Simulation summary

- AuCu2GaTe4 in I-42m, Si substituting for Ga, 1 in 4: PBEsol ΔE_sub 0.53 eV
- (100) ordered In0.6Al0.4P surface in C2, no. 5, 4.5 Å thick layer: r2SCAN average nearest-neighbor distance 2.353 Å, height difference between the highest and lowest nuclei in the film 3.989 Å, smallest interatomic separation 2.270 Å
- Y6BS5 in C2/m, no. 12, neutral S vacancy defect (site 2 of 3), relative to the pure elements, supercell of 36 atoms: r2SCAN+SOC (remark: doubtful: it includes the strain energy of another functional's geometry) E_form 4.95 eV
- BaSr2Cu3As3 in R32, no. 155: MS-B86bl electronic density of states near the Fermi level (within about 0.4 eV) 0.226 states/eV per atom, ΔH_mix relative to SrCuAs (P-6m2) and BaCuAs (P-6m2) 7.443 meV/atom